crystal	space group	system	functional	remark	substitutional energy [eV]
Au5In	P4/mmm	Zn substituting for Au (next to 9 Au and 1 In), 1 in 20	PET-OMat-S (machine-learned potential)	-	-0.30
LiScRhSb	F-43m	Pd substituting for Rh, 1 in 8	DFT (PBEsol)	doubtful	0.98
Ti6ZnGa	Pm-3	Ge substituting for Ga, 1 in 4	TM	doubtful: it includes the strain energy of another functional's geometry	-0.53
Ca<sub>3</sub>N	P6<sub>3</sub>/mcm, hexagonal	O<sub>N</sub>, 1/6 substitution	HSE06 hybrid DFT	doubtful: it includes the strain energy of another functional's geometry	-3.42
Ti<sub>4</sub>O<sub>5</sub>	I4/m, tetragonal	W<sub>Ti</sub>, 1/16 substitution	r²SCAN+SOC	doubtful: it includes the strain energy of another functional's geometry	4.73
lithium niobate-type magnesium titanate	-	Ta<sub>Ti</sub>, 1/8 substitution	PET-OMat-S (machine-learned potential)	-	0.28
SnGeSi<sub>10</sub>	Pmm2, orthorhombic	Pb<sub>Si</sub> (site 8 of 10), 1/20 substitution	rSCAN	doubtful: it includes the strain energy of another functional's geometry	1.13
In2Ga3P2As3	Cm	Ge substituting for In (next to 3 As and 1 P), 1 in 6	DFT (PBEsol)	doubtful	0.69
YSeO3F	P21/c	Ga substituting for Se, 1 in 4	optB86b-vdW	doubtful: it includes the strain energy of another functional's geometry	0.62
AcCsS<sub>2</sub>	R-3m, rhombohedral	As<sub>S</sub>, 1/14 substitution	PET-OMat-S (machine-learned potential)	-	3.07
Ti<sub>2</sub>Si<sub>2</sub>MoC<sub>5</sub>	P3m1, trigonal	Mg<sub>Ti</sub> (site 1 of 2), 1/8 substitution	rMS-RPBEl	doubtful: it includes the strain energy of another functional's geometry	2.21
In<sub>6</sub>NP<sub>5</sub>	Pmm2, orthorhombic	Ge<sub>In</sub> (site 4 of 4), 1/12 substitution	DFT-LDA	doubtful: it includes the strain energy of another functional's geometry	0.59
AlCuIrTi	F-43m, cubic	Ni<sub>Ir</sub>, 1/8 substitution	r2SCAN meta-GGA	-	0.95
Cu<sub>2</sub>BaO<sub>2</sub>	I4<sub>1</sub>/amd, tetragonal	H<sub>O</sub>, 1/12 substitution	MACE-MPA-0 (machine-learned potential)	-	3.06
NbScMg<sub>2</sub>O<sub>6</sub>	R3, rhombohedral	S<sub>O</sub> (site 1 of 2), 1/24 substitution	DFT (PBEsol)	-	4.37
PdScLa<sub>2</sub>O<sub>6</sub>	C2/m, monoclinic	N<sub>O</sub> (4-fold site), 1/18 substitution	SevenNet-0 (machine-learned potential)	-	3.95
ordered Ga<sub>0.5</sub>Al<sub>0.5</sub>P	C2, monoclinic	In<sub>Al</sub> (site 2 of 3), 1/9 substitution	r²SCAN+SOC	doubtful: it includes the strain energy of another functional's geometry	0.90
GaZn<sub>4</sub>Au	P4/mmm, tetragonal	Ge<sub>Ga</sub>, 1/4 substitution	r²SCAN+D3(BJ)	doubtful	0.46
Y5Zr3N8	R-3m	Bi substituting for Zr, 1 in 6	DFT-LDA	doubtful: it includes the strain energy of another functional's geometry	6.73
NbTi<sub>2</sub>HfN<sub>4</sub>	Cmmm, orthorhombic	B<sub>N</sub> (next to 2 Hf, 2 Nb and 2 Ti), 1/16 substitution	DFT (PBEsol)	doubtful: two programs disagree under PBEsol	2.23
HfTi4C5	R-3m	W substituting for Hf, 1 in 4	r²SCAN+SOC	-	1.38
chalcopyrite cadmium germanium arsenide	-	S<sub>As</sub>, 1/16 substitution	DFT (PBEsol)	-	-0.06
Al<sub>4</sub>TaTi<sub>3</sub>	C2/m, monoclinic	Ga<sub>Al</sub> (site 1 of 2), 1/16 substitution	HSE06 hybrid DFT	-	-0.10
SnGe4Se2Te3	R3m	Sb substituting for Se (site 1 of 2), 1 in 8	DFT (PBEsol)	-	0.76